Computed values

Ba2OsH6 in Fm-3m, neutral point defect V(H), 36 atoms per supercell by HSE06 → computed largest energy gap near the Fermi level 1.650 eV, computed gap between the highest occupied and lowest unoccupied levels 1.650 eV, total spin moment m_s of the cell 1 μB, maximum atom-resolved spin moment 0.271 μB
LaAgSe2O8 in P-3m1 by SevenNet-0 (machine-learned potential) → elastic stiffness c11 62.76 GPa, elastic stiffness c12 50.82 GPa, elastic stiffness c13 34.96 GPa, elastic stiffness c33 61.20 GPa, elastic stiffness c44 -1.61 GPa, maximum phonon frequency at Γ (simulation cell) 835.6 cm⁻¹
CaScTiPt2 in I-4m2, point defect Ta(Sc), substitution level 1/5 by r2SCAN+SOC (remark: doubtful: it includes the strain energy of another functional's geometry) → energy of substitution 1.09 eV
Y2PtAl in P4/mmm, (110) facet, 12.5 Å thick by HSE06 → work function Φ 3.56 eV
Ir, (0001) film, about 13 Å thick, with Pt for the outermost Ir by HISS+SOC → work function Φ 5.73 eV
CsNa2Ag3P2 in C2/m by MS-PBEl → computed bandgap 0.72 eV
SrCa3Mg4 in P4/mmm by r2SCAN → cell parameter a 5.683 Å, lattice parameter c 8.105 Å
CaHf4Zn5 in P4/mmm, (110) facet, 4.7 Å thick by LDA (remark: doubtful: it includes the strain energy of another functional's geometry) → surface energy γ 1.98 J m-2
Zn3Mo2O9 in P21/m, V substituting for Zn (site 2 of 3), 1 in 6 by optPBE-vdW → computed largest energy gap near the Fermi level 2.054 eV, computed gap between the highest occupied and lowest unoccupied levels 0.510 eV
Mn2Co3Al in Cmmm, (010) facet, 17.8 Å thick by PBEsol → work function Φ 4.94 eV
LaRuRhAs2 in I-4m2, neutral point defect La(Ru), 25-atom cell, chemical potentials of the pure elements by PBEsol → formation energy E_f 0.98 eV
Pt6NiZn2 in Fmmm by r2SCAN → softest optical mode frequency at q = 0 (negative if unstable) 86.14 cm⁻¹
CdZn3S3Te in Cm by PBEsol → volume 22.5 Å3/atom
Ni2AlSi3 in C222_1 by r2SCAN → ΔE_f -0.42 eV/atom
PuPt5 in F-43m, point defect Au(Pt) (6-fold site), substitution level 1/20 by PBEsol (remark: not the ground state) → energy of substitution 0.39 eV
aluminium in I4/mmm, point defect In(Al), substitution level 1/36 by r2SCAN → average DOS within approximately ±0.4 eV of the Fermi level 0.348 states/eV per atom